Computed values

According to optB88-vdW, Ru substituting for Li in ferroelectric LiTaO3 (space group R3c) (1 in 8) (remark: doubtful) has a net spin moment of the cell of 0.002 μB and a largest spin moment on one atom of 0.001 μB.

At the HSE06 hybrid DFT level, a neutral In-on-Au antisite in tetragonal Ba2AuInO4 (barium gold indium oxide) (space group P4/mmm, no. 123) (32-atom simulation cell) shows a calculated gap between filled and empty levels of 0.763 eV.